Calculated properties

rev-vdW-DF2 predicts that the reaction CoCp(CO)2* → CoCp(CO)* + CO* on Co/Si-terminated CoSi(100) precovered with 5.1 CH3 per nm² (1.56 nm² surface supercell) has a Co-C separation at the saddle point for the dissociating bond of 2.97 angstrom, a transition-state imaginary-mode wavenumber with immobile slab atoms, sign dropped of 158 cm⁻¹, a net charge on the adsorbate at the saddle point (Bader partitioning) of -0.57 e and a ZPE correction to E_a,fwd of -0.08 eV.